Formula & System & Functional & Remark & Result \\
\hline
aqueous cleavage of the Si-F bond of Si(OSiH3)(OH)2-F (a cluster model of fluorinated SiO2) by OH⁻ & associative alternative to the lowest reaction path identified, at 1 M etchant with 3 more explicit waters & DLPNO-CCSD(T)/CBS//B3LYP-D4 plus ωB97M-V/SMD solvation & this method missed its lab check & effective activation Gibbs energy at 25 °C (maximum rise above the lowest preceding minimum, reactants included) 65.3 kJ/mol \\
aqueous cleavage of the Si-O bond of Si(OPO(OH)2)(OSiH3)2-OSiH3 (a cluster model of SiO2) by HF with H3O⁺ & with 3 extra water molecules treated explicitly, 1 mol L⁻¹ preassembled etchant, via an associative pathway & r2SCAN-D4/SMD//B3LYP-D4 & this method missed its lab check & effective activation Gibbs energy at 25 °C (maximum rise above the lowest preceding minimum, reactants included) 40.8 kJ/mol; log10 of the reaction rate per bond in 1/s from the Eyring equation at 25 °C with the preassociated etchant complex at 1 M 5.6 \\
Si–Si bond rupture by HCl in an aqueous medium for silicon modeled as SiH3-SiH3 & 3 additional explicit water molecules, 1 M preassociated etchant, direct pathway without adduct formation & LC-ωPBE-D3(BJ)/SMD//B3LYP-D4 & this method missed its lab check & effective activation Gibbs energy at 25 °C (maximum rise above the lowest preceding minimum, reactants included) 140.3 kJ/mol; log10 of the reaction rate per bond in 1/s from the Eyring equation at 25 °C with the preassociated etchant complex at 1 M -11.8 \\
the aqueous cleavage of the Si-N bond of SiF3-N(SiH3)2 (a cluster model of silicon nitride) by water (helped by NH4⁺) & 3 further explicit waters, etchant at 1 mol/L, an alternative to the lowest path found, associative path & ωB97M-V/C-PCM//B3LYP-D4 & this method missed its lab check; ωB97M-V's Si-N barriers are far below those from measured etch rates & effective activation Gibbs energy at 25 °C (maximum rise above the lowest preceding minimum, reactants included) 54.2 kJ/mol \\
aqueous cleavage of the Ti-N bond of Ti(NH2)3-NHTi(NH2)3 (a cluster model of a nitrogen-rich nitride of Ti) by HF & with 3 extra explicit water molecules and 1 M etchant, route where the new group first attaches to the metal & PBE0-D3(BJ)/SMD//B3LYP-D4 & this method missed its lab check; the metal has fewer neighbors than in many solids, so may react far more easily than its film; the metal may hold too few waters; ωB97M-V's barriers on metals are below measured ones; forms with a further bridge, which can be much lower, were left out & overall free-energy barrier ΔG‡ (25 °C, largest climb from the reactants or any earlier minimum, even an off-pathway one) 40.8 kJ/mol; log₁₀(k_TST/s⁻¹) per bond (25 °C, [etchant] = 1 M) 5.6 \\
Si-N bond breaking by H2O (H2SO4-assisted, aqueous, Si3N4 cluster model Si(NH2)3-NH2) & with 3 extra water molecules treated explicitly, 1 mol L⁻¹ preassembled etchant, via an associative pathway & PBE0-D3(BJ)/SMD//B3LYP-D4 & this method missed its lab check; ωB97M-V's Si-N barriers are far below those from measured etch rates & overall free-energy barrier ΔG‡ (25 °C, largest climb from the reactants or any earlier minimum, even an off-pathway one) 45.7 kJ/mol; log10 of the reaction rate per bond in 1/s from the Eyring equation at 25 °C with the preassociated etchant complex at 1 M 4.8 \\
aqueous cleavage of the Si-Si bond of SiH2(OH)-SiH2BH3⁻ (a cluster model of boron-doped silicon) by OH⁻ & associative alternative to the lowest reaction path identified, at 1 M etchant with 3 more explicit waters & LC-ωPBE-D3(BJ)/SMD//B3LYP-D4 & this method missed its lab check; continuum solvation is poor at so high a charge & effective activation Gibbs energy at 25 °C (maximum rise above the lowest preceding minimum, reactants included) 112.0 kJ/mol \\
the aqueous cleavage of the Ge-Si bond of Ge(GeH3)(SiH3)(OH)-SiH3 (a cluster model of SiGe) by OH⁻ & 3 further explicit waters, etchant at 1 mol/L, associative path & ωB97M-V/C-PCM//B3LYP-D4 & this method missed its lab check; ωB97M-V's barriers for Ge and SiGe are far above those from measured etch rates & effective activation Gibbs energy at 25 °C (maximum rise above the lowest preceding minimum, reactants included) 86.1 kJ/mol; log₁₀(k_TST/s⁻¹) per bond (25 °C, [etchant] = 1 M) -2.3 \\